Computed values

- intermetallic Sc3Pd2Ni (P4/mmm), -2% [110] uniaxial strain: DFT-HSE06 lowest ω_opt(Γ) (< 0 if imaginary) 73.84 cm^-1